Computed values

monoclinic AlZn11La (C2/m) was studied in r²SCAN, where its Re εr at 633 nm wavelength equals -16 and its imaginary part of the dielectric constant at a wavelength of 633 nm equals 47.
HgIn4SnS8 (R3m) was studied in r²SCAN, where its Re εr at 633 nm wavelength equals 8.4 and its imaginary part of the dielectric constant at a wavelength of 633 nm equals 0.60.
Within r²SCAN+U, orthorhombic Mg2CrO5B (Pbam) is found to have a mean atomic volume of 9.3 Å³ per atom.
triclinic C2H6BiN9OS (P-1) was studied in r²SCAN+rVV10, where its absolute value of eQV_zz/h at the oxygen nucleus equals 10.2 MHz, its highest-frequency O NQR line equals 3.03 MHz, its electric field gradient Vzz at S equals -21.1 ×10²¹ V/m², its S quadrupolar asymmetry parameter ηQ equals 0.42, its absolute value of eQV_zz/h at the sulfur nucleus equals 35.4 MHz and its highest-frequency S NQR line equals 18.2 MHz.
Within r²SCAN, 121Sb Mössbauer spectroscopy of monoclinic LaSbP2 (Cm) is found to have a Sb isomer shift relative to InSb of -1.85 mm/s, a quadrupole coupling eQV_zz at the Sb site of 9.94 mm/s, an electric field gradient Vzz at Sb of -22.7 ×10²¹ V/m² and a Sb quadrupolar asymmetry parameter ηQ of 0.41.
Within r²SCAN+rVV10, orthorhombic Bi2RhMg6 (Immm) is found to have an enthalpy of formation of -0.25 eV/atom.
Within r²SCAN, hexagonal SnTi4SbN2 (P-6m2) is found to have a ρ × λ (worst axis) of 31.9 ×10⁻¹⁶ Ω m².
Y2Ni2Al (Immm) was studied in r²SCAN, where its interband part of Im ε(ω) at a photon energy of 3 eV equals 10 and its interband part of Im ε(ω) at a photon energy of 5 eV equals 5.2.
monoclinic C5H8NO4Tl (P2_1) was studied in HSE, where its calculated direct band gap equals 4.99 eV, its bandgap calculated with spin–orbit coupling (SOC) equals 4.51 eV and its calculated Eg^dir (with SOC) equals 4.82 eV.
Within r²SCAN+U+rVV10, NH4FePO4·H2O (Pc) is found to have an electric field gradient Vzz at N of 1.18 ×10²¹ V/m², a N quadrupolar asymmetry parameter ηQ of 0.23, an absolute value of eQV_zz/h at the nitrogen nucleus of 0.585 MHz, a highest-frequency N NQR line of 0.473 MHz, an electric field gradient Vzz at Fe of 18.3 ×10²¹ V/m² and a Fe quadrupolar asymmetry parameter ηQ of 0.15.
Within r²SCAN+rVV10, orthorhombic PtBiAgTe3 (Pnma) is found to have an electronic density of states N(EF) with SO coupling of 0.22 per eV per atom.
Within r²SCAN+rVV10, rhombohedral Ge2O3 (R-3) is found to have an average QTAIM charge of Ge of 1.96 e and an average QTAIM charge of O of -1.31 e.
hexagonal AuK3Rb2P2 (P6_3/mmc) was studied in r²SCAN+rVV10 shifted to the HSE06 gap, where its zero-frequency electronic refractive index equals 2.43, its high-frequency dielectric constant equals 5.91, its real part of the complex refractive index at 589 nm equals 3.34, its static electronic birefringence equals 0.652, its Δn at 589 nm equals 1.912 and its energy at which direct absorption first reaches 1 per micrometre equals 1.51 eV.
rhombohedral Zr3MnCs2O8 (R3m) was studied in HSE, where its calculated direct band gap equals 3.97 eV.
Within r²SCAN+rVV10, monoclinic GaPSe2S2 (C2) is found to have an effective electron mass in the b direction of 0.55 m_e, an electron effective mass in a direction tilted 12 degrees from the c axis of 0.71 m_e and an effective electron mass at 12° to the a* axis of 1.1 m_e.
Within r²SCAN, orthorhombic SnGa3 (Cmcm) is found to have a mean atomic volume of 20.5 Å³ per atom.